r2SCAN+rVV10 run on TaPd2Te3 [P21/m] finished: formation energy = -0.43 eV per atom
r2SCAN+rVV10 run on Pb3SeS2 [C2/c] finished: formation energy = -0.67 eV per atom
r2SCAN+rVV10 run on K4Sr2TiAs4 [Cc] finished: formation energy = -0.97 eV per atom
DFT (r2SCAN) run on MgCdGe2O6 [C2/c] finished: formation energy = -1.97 eV per atom